Q: What does r²SCAN give for fcc rhodium (+2% equibiaxial strain in (110))?
A: The density of states within about 0.2 eV of the Fermi level is 1.342 states/eV per atom, the mean Fermi velocity is 5.961 10⁵ m/s, the energy relative to the unstrained cell is 19.67 meV/atom and the mean in-plane stress, positive in tension is 10.86 GPa.

Q: What does GAM give for Ti4Mg3 [I4/mmm]?
A: The density of states within about 0.2 eV of the Fermi level is 0.614 states/eV per atom.

Q: What does OFR2 give for Co4LiIn3 [P4/mmm]?
A: The density of states within about 0.2 eV of the Fermi level is 0.618 states/eV per atom, the spin polarisation near the Fermi level is -10.38 % and the largest spin moment on one atom is 1.460 μB.

Q: What does PBEsol give for Fe2Pt2CuNi2 [C2/m]?
A: The density of states within about 0.2 eV of the Fermi level is 0.840 states/eV per atom, the spin polarisation near the Fermi level is -54.11 % and the largest spin moment on one atom is 2.765 μB.

Q: What does WC give for Sc4BAs2 [I4/mmm]?
A: The density of states within about 0.2 eV of the Fermi level is 0.624 states/eV per atom.

Task: estimate the MS1 result for cubic tungsten carbide.
Answer: density of states within about 0.2 eV of the Fermi level 0.526 states/eV per atom, mean Fermi velocity 7.478 10⁵ m/s and energy relative to the WC type structure 508.4 meV/atom

In experiments on V2O3 (R-3c), the ordered moment is 1.2 μB (for V).
Q: What does PBEsol give for corundum-type V2O3 [R-3c]?
A: The density of states within about 0.2 eV of the Fermi level is 0.306 states/eV per atom, the spin polarisation near the Fermi level is 22.42 % and the largest spin moment on one atom is 1.013 μB.

Q: What does r²SCAN give for gadolinium trihydride [P63/mmc] (+1% equibiaxial strain in (0001))?
A: The density of states within about 0.2 eV of the Fermi level is 0.021 states/eV per atom, the spin polarisation near the Fermi level is 90.45 %, the largest spin moment on one atom is 6.773 μB, the energy relative to the unstrained cell is 1.260 meV/atom and the mean in-plane stress, positive in tension is 2.382 GPa.

Q: What does LDA (VWN) give for MgMnCuPt [F-43m] (remark: not the ground state)?
A: The density of states within about 0.2 eV of the Fermi level is 0.526 states/eV per atom, the mean Fermi velocity is 5.979 10⁵ m/s, the spin polarisation near the Fermi level is -30.16 % and the largest spin moment on one atom is 3.619 μB.

Q: What does N12 give for CrMn3S6 [R-3]?
A: The density of states within about 0.2 eV of the Fermi level is 0.579 states/eV per atom, the spin polarisation near the Fermi level is -1.30 % and the largest spin moment on one atom is 2.219 μB.

Q: What does SCAN+rVV10 give for Co2Ag3Al3 [P4/mmm] (at 7.5 GPa)?
A: The density of states within about 0.2 eV of the Fermi level is 0.328 states/eV per atom, the spin polarisation near the Fermi level is -11.03 % and the largest spin moment on one atom is 1.153 μB.

Q: What does rev-vdW-DF2 give for Zr2ZnN [Cmcm]?
A: The density of states within about 0.2 eV of the Fermi level is 0.499 states/eV per atom.

Q: What does LAK give for CrRh3 [Pm-3m] (ε = +3.6% along [111], all other strain components zero)?
A: The density of states within about 0.2 eV of the Fermi level is 1.045 states/eV per atom, the mean Fermi velocity is 4.778 10⁵ m/s, the spin polarisation near the Fermi level is 22.79 % and the largest spin moment on one atom is 3.134 μB.

Task: estimate the HSE06 result for Co2PtCu4 [Imm2].
Answer: density of states within about 0.2 eV of the Fermi level 0.305 states/eV per atom, spin polarisation near the Fermi level -35.71 % and largest spin moment on one atom 2.339 μB

Q: What does r²SCAN+rVV10 give for Lu4FeZn3 [P4/mmm]?
A: The density of states within about 0.2 eV of the Fermi level is 0.629 states/eV per atom.

Task: estimate the BEEF-vdW result for Zr6SiP2 [P-62m].
Answer: density of states within about 0.2 eV of the Fermi level 0.332 states/eV per atom